DFT results

CoNi2Ga (#123) / DFT (r2SCAN) / E_f: -0.19 eV atom⁻¹
YPd2Zn (#194) / LAK / density of states within about 0.2 eV of the Fermi energy: 0.438 states/eV per atom
La3ScPt4 (#123), in the unit cell of Ca3ScPt4 / SevenNet-0 (machine-learned potential) / G_VRH: 14.51 GPa / polycrystalline Young's modulus (Hill): 42.02 GPa / elastic stiffness coefficient c11: 139.7 GPa / elastic stiffness coefficient c12: 128.2 GPa / elastic stiffness coefficient c13: 141.7 GPa / elastic stiffness coefficient c33: 161.6 GPa
Zr5In3 (#65) / r2SCAN+SOC / density of states within about 0.2 eV of the Fermi energy: 0.847 states/eV per atom